First-principles data

crystal; case; method; remark; core-level shift of C 1s, referenced to C bonded to 3 H and N in isolated Hf(NMe2)4, mean of 8 such atoms [eV]
Ge(100)-(2×1) with the dangling bond of every dimer atom saturated by one H; "C atom (in C6H18HfN3; bonded to 3 H and N; one of 6 alike) of the adsorbed product of the step Ge-H* + Hf(NMe2)4 → Ge-Hf(NMe2)3* + HNMe2, surface concentration Γ = 0.78 nm⁻²"; HSE06 ΔSCF on r2SCAN+rVV10 geometries; "not checked against measurements; the product may have lower forms"; -0.05